First-principles data

At the r2SCANh level, Sr15In16GeO40 (space group P1) shows a ΔE_f of -2.29 eV per atom.

According to DFT-HSE06, KNaTeO3 (space group P-3) has a calculated direct gap E_g^dir of 5.00 eV and a calculated band gap in the presence of spin-orbit coupling of 4.68 eV.

According to DFT-r2SCAN, Sr2Nb8O11 (space group I4/mmm) has a ΔE_f of -2.51 eV per atom.

At the DFT-r2SCAN level, D011 nickel trialuminide shows an incompressibility of 126 GPa.

According to DFT-r2SCAN, Bi8NiSi7O28 (space group P1) has a total magnetic moment per atom of 0.05 μB per atom.

At the r2SCAN+rVV10 level, MoSi2-type Ti2Zn (space group I4/mmm) shows a shear modulus G of 61 GPa and a Young's modulus E of 157 GPa.

At the DFT-r2SCAN level, the (1 0 -1) surface plane of Cs2Bi4Se7 (space group P21/m) shows an E_surf of 0.25 J m⁻².

At the DFT (LDA) level, CoPt3Si8 (space group Pm-3m) shows an incompressibility of 179 GPa.

According to DFT-r2SCAN, a neutral N vacancy in LuWN2 (space group P63/mmc) has a vacancy-induced change in total magnetic moment of 0.00 μB.

According to DFT-r2SCAN, Ti7NbN8 (space group Fm-3m) has a total magnetic moment per atom of 0.00 μB per atom.

According to DFT-HSE06, Ba3Nd4O9 (space group Cc) (remark: 4f levels left out) has a calculated direct gap E_g^dir of 4.96 eV.

At the r2SCAN+rVV10 level, MgZnO2 (space group R-3m) shows a total magnetic moment per atom of 0.00 μB per atom.